First-principles data

compound & case & method & remark & oxygen-17 quadrupolar coupling C_Q [MHz] & EFG tensor asymmetry \\
\hline
a-InGaZnO₄ (low density, 5.53 g/cc) & O atom (bonded to 1 Ga and 2 Zn; 3.66 Å from the defect) at an O vacancy (charge +2; the missing O was bonded to 1 In and 2 Ga; nearest metals In at 2.1 Å, Ga at 2.6 Å, Ga at 2.6 Å, In at 3.3 Å and Zn at 3.4 Å) & r²SCAN & such values missed their lab check; a learned potential made the glass & 4.17 & 0.66 \\